GGA-PBEsol predicts that SnZrPb2O6 (Amm2) (+1% (001) biaxial strain) has an effective mass of electrons of 0.33 m_e. r²SCAN predicts that Ti2HfSiO8 (Pm) has an effective mass of electrons of 1.23 m_e. GGA-PBE gives zinc-blende CdS (F-43m) (-1.5% biaxial strain in the (111) plane) an effective mass of electrons of 0.12 m_e. Experimentally, unstrained CdS (phase not stated) has an electron mass of 0.21 m_e (averaged effective mass). GGA-PBE predicts that Zr3Hf2O10 (R-3m) (+3% (11-20) biaxial strain) has an effective mass of electrons of 0.89 m_e. revPBE predicts that YSeH (P-6m2) has an effective mass of electrons of 0.27 m_e. PBE+D3(BJ) predicts that AlGaN2 (P3m1) (+1% (0001) biaxial strain) has an effective mass of electrons of 0.23 m_e. r²SCAN gives ZrHfPbBaO6 (Pmmm) (remark: doubtful) an effective mass of electrons of 0.65 m_e. GGA-PBEsol predicts that ZnHgMgTe3 (Cm) has an effective mass of electrons of 0.07 m_e. optB88-vdW gives Sb2Te3 (Pnma) an effective mass of electrons of 0.20 m_e. GGA-PBEsol predicts that TiSiO4 (Ima2) (at 3 GPa) (remark: doubtful) has an effective mass of electrons of 6.79 m_e. r²SCAN gives Zr2CaSrO6 (Fm-3m) an effective mass of electrons of 0.52 m_e. PBEsol+D3(BJ) gives Zn2CdMgO4 (Amm2) (ε_biax = +2.4% in the (001) plane, all other strains zero) an effective mass of electrons of 0.16 m_e. r²SCAN predicts that CaCsIBr2 (P4/mmm) has an effective mass of electrons of 0.65 m_e. GGA-PBEsol predicts that ZrWO5 (Pm) (remark: doubtful) has an effective mass of electrons of 0.64 m_e. PBE+SOC predicts that PbSiO3 (Pm-3m) (-1.6% biaxial strain in the (111) plane) has an effective mass of electrons of 0.30 m_e. PBEsol+U predicts that MgZnIr4O8 (F-43m) has an effective mass of electrons of 0.48 m_e. GGA-PBEsol predicts that GaInSc2O6 (R3) has an effective mass of electrons of 0.46 m_e. GFN1-xTB (tight binding) predicts that Mo4SSe7 (P3m1) (+2% (0001) biaxial strain) has an effective mass of electrons of 0.76 m_e. GGA-PBEsol gives Ga3AlP4 (P3m1) (-2% uniaxial strain along [0001]) an effective mass of electrons of 0.17 m_e. GGA-PBEsol gives Li6NAs (P-6m2) (remark: doubtful: the gap is so narrow that the bands may be inverted) an effective mass of electrons of 0.29 m_e. rSCAN predicts that NbAlO4 (P-4m2) (lattice fixed to that of ScNbO4) (remark: doubtful) has an effective mass of electrons of 0.72 m_e. GGA-PBE gives YScSi2O7 (C2/m) (C2 order with 67% unlike pairs) an effective mass of electrons of 2.14 m_e. mBJ gives normal spinel Ga2MgO4 (ε_biax = -3% in the (001) plane, all other strains zero) an effective mass of electrons of 0.40 m_e. LDA gives Zn2Sn2S3Se (P3m1) an effective mass of electrons of 0.43 m_e.